Calculated properties

RbVOF₄ (P2₁/c) was studied in DFT (r2SCAN), where its absolute value of eQV_zz/h at the vanadium nucleus equals 1.73 MHz, its V NQR frequency ν_NQR (highest line) equals 0.335 MHz, its principal component of the electric field gradient at the oxygen site equals 0.95 ×10²¹ V/m², its asymmetry parameter of the electric field gradient at O equals 0.91, its absolute value of eQV_zz/h at the oxygen nucleus equals 0.589 MHz and its O NQR frequency ν_NQR (highest line) equals 0.158 MHz.
Within DFT (r2SCAN), the Zr-Pt-In-Al compound Zr₃Pt₃In₂Al (Amm2) is found to have an absolute value of eQV_zz/h at the aluminum nucleus of 1.64 MHz and an Al NQR frequency ν_NQR (highest line) of 0.491 MHz.
Sr2CuInO3S (P4/nmm) was studied in DFT (r2SCAN), where its absolute value of eQV_zz/h at the indium nucleus equals 169 MHz, its In NQR frequency ν_NQR (highest line) equals 28.1 MHz, its principal component of the electric field gradient at the sulfur site equals -0.88 ×10²¹ V/m², its asymmetry parameter of the electric field gradient at S equals 0.00, its absolute value of eQV_zz/h at the sulfur nucleus equals 1.47 MHz and its S NQR frequency ν_NQR (highest line) equals 0.735 MHz.
the Ca-Ni-Cu compound Ca₂NiCu₃ (P6₃/mmc) was studied in DFT (r2SCAN), where its absolute value of eQV_zz/h at the nickel nucleus equals 11.8 MHz, its Ni NQR frequency ν_NQR (highest line) equals 5.91 MHz, its principal component of the electric field gradient at the copper site equals -3.16 ×10²¹ V/m², its asymmetry parameter of the electric field gradient at Cu equals 0.96, its absolute value of eQV_zz/h at the copper nucleus equals 16.8 MHz and its Cu NQR frequency ν_NQR (highest line) equals 9.59 MHz.